## AlN(0001), with NH2 on three in four of the top Al atoms and NH3 on the rest, then modified (NH2 replaced by Cl: 1.0 per nm²), recoil ejection of Cl from the surface, kick along the outward normal to the Cl atom, which has 1 Cl-Al bond to the surface and lies 0.22 Å below the highest atom, 1.00 nm² cell at 0 K
r2SCAN results
length of its Cl-Al bond to the surface (before the kick): 2.25 Å
Bader charge of the kicked Cl (before the kick): -0.81 e
mean Bader charge of the Al bonded to it (before the kick): 2.39 e